Computed values

SCAN predicts that the Vac_Se× defect in Hf₄AlC₂Se in P6̄m2 (32-atom simulation cell) has a D(E) averaged from about 0.4 eV below to about 0.4 eV above EF of 0.272 states/eV per atom.
DFT-r2SCAN gives the Vac_Ni× defect in HfNi₄Au in F4̄3m (24-atom simulation cell) a D(E) averaged from about 0.4 eV below to about 0.4 eV above EF of 0.768 states/eV per atom.
SG4 predicts that the (11-20) surface of CsRb4I5 in R-3m (5.2 Å film) (remark: doubtful: it includes the strain energy of another functional's geometry) has a specific surface energy of 0.12 J m⁻².
DFT-HSE06 predicts that the (112̄0) CaCuAs surface in P6̄m2 (10.2 Å slab) (remark: doubtful) has a computed lowest direct bandgap of 0.381 eV.
DFT-r2SCAN gives the (100) La₅CoAu₂ surface in Pbam (9.0 Å slab) a nearest-neighbor distance averaged over all atoms of 2.877 Å, a slab thickness between the outermost nuclei of 7.193 Å and a minimum nearest-neighbour distance of 2.659 Å.
DFT-HSE06 gives the Pd_Al× defect in Y₃PdNiCuAl₃ in P3 (27-atom simulation cell) a D(E) averaged from about 0.4 eV below to about 0.4 eV above EF of 0.534 states/eV per atom.
AM05 predicts that Au substituting for Sb in rhombohedral Sb in R-3m (6.25% Au) has a D(E) averaged from about 0.4 eV below to about 0.4 eV above EF of 0.415 states/eV per atom.
DFT-PBEsol predicts that MnN in I4/mmm has a D(E) averaged from about 0.4 eV below to about 0.4 eV above EF of 0.542 states/eV per atom and a largest local magnetic moment (spin contribution) of 2.764 μB. Experimentally, MnN (θ, tetragonally distorted rocksalt, I4/mmm) has an ordered moment of 3.3 μB (for Mn, 298 K, neutron powder diffraction).
HISS+SOC predicts that the (110) surface of Ca2PdAu in Fm-3m (12.5 Å film) has a computed energy gap of 0.00 eV.
vdW-DF2 gives W substituting for Cr in NbCrN in P4/nmm (1 in 8) a D(E) averaged from about 0.4 eV below to about 0.4 eV above EF of 0.393 states/eV per atom.
DFT-PBEsol gives the (001) Cd₃O₂Cl₂ surface in P2₁/c (14.9 Å slab) an ionization potential of 6.40 eV.
DFT-PBEsol gives Sr₂Pd₂Zn₃ in C2/m a K0 of 59 GPa.
DFT-r2SCAN gives the Rh_Cu× defect (site 2 of 2) in BaRhCu₂ in R3m (32 atoms per supercell, pure elements as reference) a defect formation enthalpy ΔHf of -0.13 eV.
DFT-PBEsol gives the (010) RuSbAs surface in P2₁/c (16.1 Å slab) an ionization potential of 4.86 eV.
DFT-PBEsol gives the (100) YScGa surface in P4/nmm (12.7 Å slab) a work function φ of 3.10 eV.
DFT-HSE06 predicts that ordered Mg₀.₂₅Cd₀.₆₂₅Hg₀.₁₂₅Te in Cm has a computed largest energy gap near the Fermi level of 1.657 eV and a computed ε(lowest unoccupied) − ε(highest occupied) of 1.657 eV.
HISS gives CoIn2 in Fddd a D(E) averaged from about 0.4 eV below to about 0.4 eV above EF of 0.412 states/eV per atom.
DFT-HSE06 gives Mn6Ge2P in P-62m a computed energy gap of 0.00 eV.
MACE-MPA-0 (machine-learned potential) gives Be₃CuS₄ in P4̄3m a K0 of 76 GPa.
DFT-r2SCAN predicts that HfZrTiNi4As3P in Pm has an average distance from As to its 4 nearest neighbors of 2.399 Å and an average distance from P to its 4 nearest neighbors of 2.323 Å.
PBEsol+DMFT gives SrCuNiP₂ in I4̄m2 a largest long-lived d-shell local moment in the paramagnetic state of 0.071 μB, a largest instantaneous d-electron local moment of 0.954 μB and a ratio of the quasiparticle effective mass to the band mass of 1.199.
DFT-PBEsol gives the (111) Mg₂Rh₆C surface in Fm3̄m (18.1 Å slab) a D(E) averaged from about 0.2 eV below to about 0.2 eV above EF of 0.773 states/eV per atom.
DFT-PBEsol predicts that the (11-20) surface of KInO2 in P63/mmc (6.6 Å film) has a computed energy gap of 1.95 eV.
DFT-r2SCAN gives the Ag_Cu defect (next to 8 Al and 2 Ru) in RuIrCu₂Al₈ in P422 (sublattice concentration 1/8) a ΔE_sub of 1.14 eV.
DFT-r2SCAN predicts that the Vac_Zn× defect (site 4 of 7) in ordered Mg₀.₁₂₅Zn₀.₈₇₅S₀.₅Se₀.₅ in P1 (32-atom simulation cell) (remark: doubtful: the moment doesn't fit the electron count, so bands are partly filled on this k-mesh) has a M_tot per cell of 0.986 μB and a largest local magnetic moment (spin contribution) of 0.319 μB.
DFT-r2SCAN predicts that the (112̄0) Li₂S surface in P6₃/mmc (3.9 Å slab) has a computed energy gap of 3.51 eV.
BEEF-vdW gives the (010) Ba₂Cu₃O₅ surface in Immm (5.9 Å slab) a D(E) averaged from about 0.2 eV below to about 0.2 eV above EF of 0.557 states/eV per atom.
PET-OMat-S (machine-learned potential) predicts that Hf2TiGa2 in P4/mbm has an elastic stiffness c44 of 99.84 GPa, a polycrystalline Poisson's ratio ν (Hill average) of 0.263, a vL (polycrystal) of 4.600 km/s, a polycrystalline transverse sound velocity of 2.608 km/s and a Debye temperature (elastic) of 326.0 K.
PET-OMat-S (machine-learned potential) predicts that Zr₇SnNb₂C₄N₆ in Cm (middle dopant pair) has a pairwise interaction energy ΔE_int (positive = repulsive) of 0.047 eV.
DFT-PBEsol gives the Mn_Mo defect in D019 MoCo₃ (sublattice concentration 1/6) a D(E) averaged from about 0.4 eV below to about 0.4 eV above EF of 1.079 states/eV per atom, a spin polarization P close to the Fermi level of 13.77 %, a M_tot per cell of 6.016 μB and a largest local magnetic moment (spin contribution) of 1.850 μB.
optB86b-vdW gives YCoGe₂ in Cmcm (remark: doubtful: it includes the strain energy of another functional's geometry) an enthalpy of formation of -0.68 eV atom⁻¹.
DFT-r2SCAN gives the Pd_Au× defect (site 3 of 7) in PdAu₁₄In in Amm2 (32 atoms per supercell, pure elements as reference) a defect formation enthalpy ΔHf of -0.32 eV.